DFT results

formula & space group & case & functional & remark & result \\
\hline
Hf$_{5}$AlPb$_{2}$ & I4/mcm, tetragonal & (101) facet, 9.8 Å thick layer & HSE03 & doubtful: it includes the strain energy of another functional's geometry & E$_{surf}$ 1.6 J/m² \\
La$_{2}$GeS$_{5}$ & Pbam, orthorhombic & neutral vacancy on the Ge sublattice, 32-atom cell, μ$_{i}$ = μ$_{i}$(pure element) & r2SCAN+rVV10 & - & ΔE$_{f}$ 2.9 eV \\
L10 FeNi & P4/mmm & (110) surface, 5.2 Å film & MACE-MPA-0 (machine-learned potential) & - & E$_{surf}$ 2.4 J/m² \\
Sc$_{5}$Pt$_{4}$Ga & P4/mmm, tetragonal & (110) facet, 9.3 Å thick layer & r2SCAN meta-GGA & - & E$_{surf}$ 1.3 J/m² \\
TaCo2Al & Fm-3m & Zn substituting for Co, 1 in 16 & DFT-LDA & - & DOS near E$_{F}$ (about ±0.4 eV) 0.726 states/eV per atom; spin polarisation near the Fermi level -9.75 %; net spin magnetization integrated over the cell 11.96 μB; maximum atom-resolved spin moment 0.822 μB \\
Ca4Se3 & R-3m & (10-11) surface, 7.1 Å film & r2SCAN meta-GGA & - & E$_{surf}$ 1.0 J/m² \\
La$_{2}$FeAlO$_{6}$ & I4/m, tetragonal & - & HSE06 hybrid DFT & not the ground state; doubtful & computed widest DOS gap near the Fermi level E$_{F}$ 3.503 eV \\
Sc$_{2}$Ni$_{6}$Si & P$\bar{3}$m1, trigonal & (0001) facet, 21.2 Å thick layer & r2SCAN meta-GGA & - & electron work function 4.6 eV \\
HfPo & P6$_{3}$/mmc, hexagonal & (10$\bar{1}$0) facet, 12.8 Å thick layer & r2SCAN+SOC & doubtful: the cells may differ in a second way, such as a distortion that only some of them made, so their differences needn't come from the stated change & electron work function 3.5 eV \\
Cs$_{2}$PuO$_{2}$Cl$_{4}$ & C2/m, monoclinic & (001) facet, 17.7 Å thick layer & HSE06 hybrid DFT & - & maximum atom-resolved spin moment 1.674 μB \\
ordered LaSe$_{0.8}$S$_{0.2}$ & I4/mmm, tetragonal & (100) facet, 8.5 Å thick layer & HSE06 hybrid DFT & - & electron work function 2.3 eV \\
PtAuGa$_{2}$ & P$\bar{3}$m1, trigonal & Au-site Cu, 1/9 substitution & HSE06 hybrid DFT & - & DOS near E$_{F}$ (about ±0.4 eV) 0.313 states/eV per atom \\